At the PBEsol level, Be8HfTa3 in Fmmm shows a θD^el of 557.3 K.
At the PBEsol+DMFT level, CrCo2Ge in Fm-3m shows a largest persistent d-electron local moment in the paramagnet of 2.924 Bohr magnetons and a maximum equal-time d-shell moment of 3.285 Bohr magnetons.
According to r2SCAN, VNi5 in C2/m has an average DOS within approximately ±0.2 eV of the Fermi level of 0.998 states/eV per atom.
According to r2SCAN+D4, C6N6O3 in P21 (under 4 GPa pressure) has a V/N of 10.7 Å^3/atom.
At the PBE0@PBE level, Ga2AlP3 in Cm (Cm order with 50% unlike pairs) shows a computed E_gap of 2.91 eV.
As measured, unstrained CaTiO3 (orthorhombic perovskite, Pnma) has a smallest direct gap of 3.5 eV (Gamma-Gamma, approximate). According to vdW-DF3-opt1, tetragonal calcium titanium oxide perovskite (uniaxially strained by -2.25% along [001]) has a computed direct band gap of 2.317 eV.
According to TASK, Zr2Zn3Ga in Fmmm has a computed E_gap of 0.00 eV.
At the WC level, CoPtPd2Si4 in Pm shows an average DOS within approximately ±0.2 eV of the Fermi level of 0.276 states/eV per atom.
According to HSE06, In2SeS in P2/m has a computed E_gap of 1.17 eV.
According to PBEsol, Zr2Ag in I4/mmm has an average DOS within approximately ±0.2 eV of the Fermi level of 0.660 states/eV per atom and an average band velocity magnitude at EF of 4.049 10⁵ m/s.
According to HSE06, vanadium(IV) sulfide in Pa-3 (++−− spin pattern) has a computed direct band gap of 1.965 eV, a maximum spin magnetic moment on a single atom of 2.450 Bohr magnetons and an energy relative to the ferromagnetically initialized solution of 80.64 meV per V atom.
At the r2SCAN level, In2AsSb in P4/nmm (geometry optimized from Pmmn) shows a V/N of 26.9 Å^3/atom.